Calculated properties

| crystal | space group | system | functional | result | experiment |
|---|---|---|---|---|---|
| Mg38GeO40 | P2/m | - | r²SCAN | calculated density 3.66 g/cc; E_hull (compound itself excluded from the hull) 18 meV per atom; cohesive energy 5.23 eV atom⁻¹ | - |
| AgReO3 | Pn-3 | - | r²SCAN | calculated density 8.66 g/cc; E_hull (compound itself excluded from the hull) 219 meV per atom; cohesive energy 4.98 eV atom⁻¹; density of states at the Fermi energy 0.31 per eV per atom | - |
| Zr3Ir3GaSi2 | P-62m | - | GGA-PBEsol | calculated density 11.26 g/cc; density of states at the Fermi energy 0.38 per eV per atom | - |
| SrNb2O4 | Pbcm | spin polarisation off | r²SCAN | calculated density 5.95 g/cc; cohesive energy 6.59 eV atom⁻¹ | - |
| Bi14SnTcAs8S12 | P3m1 | - | r2SCAN+rVV10 | calculated density 7.39 g/cc; E_hull (compound itself excluded from the hull) 114 meV per atom; cohesive energy 3.17 eV atom⁻¹ | - |
| SiPSe | C2 | - | rev-vdW-DF2 | calculated density 3.23 g/cc; E_hull (compound itself excluded from the hull) 24 meV per atom | - |
| ThTi2O6 | P-31m | - | r²SCAN | calculated density 6.23 g/cc; E_hull (compound itself excluded from the hull) 13 meV per atom; cohesive energy 7.20 eV atom⁻¹ | ThTi2O6 (β, brannerite, C2/m): density = 6.08 g/cm³ (single crystal, from lattice constants, X-ray) |
| SrNi3In2 | P6/mmm | - | r²SCAN | calculated density 7.51 g/cc; E_hull (compound itself excluded from the hull) 109 meV per atom; cohesive energy 3.62 eV atom⁻¹; density of states at the Fermi energy 0.39 per eV per atom | - |
| AgFeS2 | Pna21 | - | r²SCAN | calculated density 4.54 g/cc; E_hull (compound itself excluded from the hull) -29 meV per atom; cohesive energy 3.80 eV atom⁻¹ | AgFeS2 (chalcopyrite, I-42d): density = 4.53 g/cm³ |
| KMn15S15Cl | R3m | - | HSE | calculated density 3.91 g/cc | - |
| Sr3FeGaO6 | Cmcm | - | r2SCAN+U | calculated density 5.32 g/cc; E_hull (compound itself excluded from the hull) 12 meV per atom | - |
| Pt6InSb | Fm-3m | - | r²SCAN | calculated density 17.87 g/cc; cohesive energy 5.20 eV atom⁻¹; density of states at the Fermi energy 0.415 per eV per atom | - |
| GaTh2SiSe2 | Immm | - | r²SCAN | calculated density 8.27 g/cc; cohesive energy 5.39 eV atom⁻¹; density of states at the Fermi energy 0.368 per eV per atom | - |
| Fe2Co2BAs2 | I4/m | - | r²SCAN | calculated density 7.80 g/cc; E_hull (compound itself excluded from the hull) 205 meV per atom; cohesive energy 4.44 eV atom⁻¹; density of states at the Fermi energy 0.61 per eV per atom | - |
| ordered In0.5Al0.5Sb | Pna21 | - | r2SCAN+rVV10 | calculated density 5.04 g/cc; E_hull (compound itself excluded from the hull) 7 meV per atom; cohesive energy 3.21 eV atom⁻¹ | - |
| KPbBiTeO6 | P2 | - | r²SCAN | calculated density 7.52 g/cc; E_hull (compound itself excluded from the hull) 19 meV per atom; cohesive energy 3.89 eV atom⁻¹ | - |